* Nb₂C (space group P3̄m1, no. 164): PBE mean density of states in a window of roughly ±0.4 eV centred on EF 0.506 states/eV per atom
* TaWCN (space group Pmm2), Nb substituting for Ta, 12.5% Nb: r2SCAN mean density of states in a window of roughly ±0.4 eV centred on EF 0.090 states/eV per atom
* Al₂Ga₄Sb₃N₃ (space group Pm, no. 6): PBEsol mean density of states in a window of roughly ±0.4 eV centred on EF 0.217 states/eV per atom
* PtSTe (space group P3m1, no. 156): LDA mean density of states in a window of roughly ±0.4 eV centred on EF 0.280 states/eV per atom
* pyrite CuS₂: LDA mean density of states in a window of roughly ±0.4 eV centred on EF 0.453 states/eV per atom
* Co₂CrSi Heusler alloy, chromium-site manganese (MnCr), 1 out of 8: r2SCAN mean density of states in a window of roughly ±0.4 eV centred on EF 0.417 states/eV per atom, spin polarization ratio near the Fermi energy 96.77 %, net spin magnetization integrated over the cell 33 μ_B, maximum site-projected spin moment 3.202 μ_B
* PtSnSe₄ (space group P2/m, no. 10): rev-vdW-DF2 mean density of states in a window of roughly ±0.4 eV centred on EF 0.167 states/eV per atom
* ordered Hf₀.₂₅Ti₀.₇₅Si₂ (space group C222, no. 21): PBEsol mean density of states in a window of roughly ±0.4 eV centred on EF 0.341 states/eV per atom